Compound, Space group, System, Functional, Remark, Conduction-band effective mass [m₀], measured
cubic CaSiO3 perovskite, Pm-3m, at 3 GPa, GGA-PBEsol, -, 0.39, -
chalcopyrite AlCuS₂, -, "[100], [001] shear strain component = +6.75%", r²SCAN, doubtful, 0.53, "unstrained AlCuS2 (I-42d): electron mass 0.12 m_e (single crystal, exciton reflectivity analysis)"
rhombohedral NbBiFe₂O₆, R3, -, mBJ, -, 1.37, -
monoclinic SnTi₂Hf₂S₁₀, C2/m, +0.8% biaxial strain parallel to (100), r²SCAN+D3(BJ), doubtful, 0.76, -